First-principles data

CaMn2GeN4 (P1) by r²SCAN => magnetic moment 0.00 μ_B/atom
Al2Ba2Te5 (#36) by r²SCAN => magnetic moment 0.00 μ_B/atom
Nb2RuO6 (#136) by r²SCAN => magnetic moment 0.00 μ_B/atom
BiGaZr5 (#62) by r²SCAN => magnetic moment 0.00 μ_B/atom
ordered Cs0.5Rb0.5Cu2F6 (#5) by r²SCAN+U+rVV10 => magnetic moment 0.00 μ_B/atom
Cu2As2O7 (C2/c) by r²SCAN+U => magnetic moment 0.00 μ_B/atom
FeMnZn2Sm2Ba2O10 (#115) by r²SCAN (remark: 4f moments left out) => magnetic moment 0.00 μ_B/atom
Ag4NiPa (#63) by r²SCAN (remark: the magnetic order is undecided) => magnetic moment 0.01 μ_B/atom
Ag5SbPON (#2) by r²SCAN+rVV10 => magnetic moment 0.00 μ_B/atom
NiZrSnO6 (Pna21) by r²SCAN+U+rVV10 => magnetic moment 0.00 μ_B/atom
GaFe3N4 (#121) by r²SCAN => magnetic moment 0.00 μ_B/atom
BiCuC2O6 (#194) by r²SCAN+rVV10 => magnetic moment 0.00 μ_B/atom
ScCa3 (#147) by r²SCAN => magnetic moment 0.00 μ_B/atom
Ca3SiSe5 (P21) by r²SCAN => magnetic moment 0.00 μ_B/atom
PbCrO4 (lead chromate) (#62) by r²SCAN+rVV10 => magnetic moment 0.00 μ_B/atom
V4SiAs4 (#11) by r²SCAN+rVV10 => magnetic moment 0.00 μ_B/atom
Pt2MoO7 (P-1) by r²SCAN => magnetic moment 0.00 μ_B/atom
Nb2SnO7 (#62) by r²SCAN+rVV10 => magnetic moment 0.00 μ_B/atom
Nb2Sr3As4 (#166) by r²SCAN => magnetic moment 0.00 μ_B/atom
Cs2TlSb (Fm-3m) by r²SCAN+rVV10 => magnetic moment 0.00 μ_B/atom
Ga3AuO6 (#11) by r²SCAN => magnetic moment 0.00 μ_B/atom
MnCo4O5 (#44) by r²SCAN+U => magnetic moment 0.00 μ_B/atom
InTiO (P321) by r²SCAN (remark: the magnetic order is undecided) => magnetic moment 0.05 μ_B/atom
AlPt3Sc (#65) by r²SCAN => magnetic moment 0.00 μ_B/atom